DFT results

Q: What does HSE06-D3(BJ)//r2SCAN+rVV10 with a ωB97M-V cluster correction give for the etch step (*O)SiF3 + HF(g) + NH3(g) → *OH + NH3(g) + SiF4(g) (HF breaking the last Si-O back bond, with NH3 as the proton's relay; once the site has reacted with 2 HF) on amorphous SiO$_{2}$ slab carrying 4.1 F atoms per nm² of surface (at the Si that starts bonded to F at 1.56, F at 1.57, F at 1.57 and O at 1.60 Å, whose 1.60 Å bond breaks, 1.45 nm² cell) (remark: r2SCAN+rVV10 missed its lab check on barriers; a barrierless path may exist; a higher saddle may lie on the way; a proton is already shared or passed in the adsorbed state; one patch of a glass that a learned potential made; one site of one small amorphous model; the saddle covers only a later part of the step; the surface is metastable, as it has a lower form)?
A: The activation barrier (from the adsorbed state) is 0.73 eV and the overall barrier (largest rise from any state to a later one, desorption included) is 1.34 eV.

Task: estimate the RPBE//r2SCAN+rVV10 result for the reaction GaCH3* → Ga* + CH3* (decomposition of an adsorbed fragment; the group's CH3 moves to a surface Ge atom that is three or more bonds from its site) bridging neighbouring atoms of two dimers in one row (Ge and Ge) on clean Ge(001)-(2×1) apart from the reaction site (2.56 nm² cell) (remark: r2SCAN+rVV10 missed its lab check on barriers).
Answer: activation barrier 0.77 eV and reverse barrier 1.08 eV